Calculated properties

At the PBE+U level, Na2ZnV3O8 (space group R-3m) shows a ΔEf of -2.25 eV per atom.
At the SevenNet-l3i5 (machine-learned potential) level, RhRu5 (space group P-3m1) shows a ΔEf of 0.01 eV per atom.
At the PBE level, LaMn3Ga2 (space group P6/mmm) shows a ΔEf of -0.16 eV per atom.
At the PBE level, NiBa2B6O12 (space group R-3) (remark: doubtful: it includes the strain energy of another functional's geometry) shows a ΔEf of -2.49 eV per atom.